Computed values

- α-SrSiO3: r²SCAN specific heat (300 K) 0.541 J/(g K)
- ScAlSe3 (Ama2): r2SCAN + spin-orbit coupling relaxation-time-normalized electrical conductivity of the undoped crystal at 900 K 0.00015 ×10¹⁸ per Ω m s